In substituting for Ga (In_Ga) in Ba2GaBi5 (I4mm) (site fraction 1/4) was studied in SG4 (remark: doubtful), where its DOS within ~0.4 eV of EF equals 0.489 states/eV per atom.
Ir substituting for In (Ir_In) in NaCl-type indium phosphide (25% Ir doping) was studied in HSEsol, where its DOS within ~0.4 eV of EF equals 0.267 states/eV per atom.
Within HSE, S substituting for O (S_O) in Ba3Ta4O12 (Im-3m) (4.17% S doping) is found to have a DOS within ~0.4 eV of EF of 0.157 states/eV per atom.
Within r²SCAN, Pd2PTe3 (P-3m1) is found to have a DOS within ~0.4 eV of EF of 0.416 states/eV per atom.
Within LDA, La substituting for Ca (La_Ca) (site 1 of 2) in Ca2Al3Si4 (P2_1) (site fraction 1/8) is found to have a DOS within ~0.4 eV of EF of 0.393 states/eV per atom.
Within GGA-PBEsol, a neutral vacant Sn site (Va_Sn) (site 4 of 7) in SnGe (R3m) (calculated in a cell of 42 atoms) is found to have a DOS within ~0.4 eV of EF of 0.237 states/eV per atom.
Sr2PdSn3 (Fmmm) was studied in r²SCAN, where its DOS within ~0.4 eV of EF equals 0.419 states/eV per atom.
RhAu2Bi4 (C2/m) was studied in BLYP, where its DOS within ~0.4 eV of EF equals 0.477 states/eV per atom.